Computed values

Ca3YLu2Rh6 (Cmmm) by r²SCAN → mean distance from Lu to its 8 nearest neighbours 2.852 Å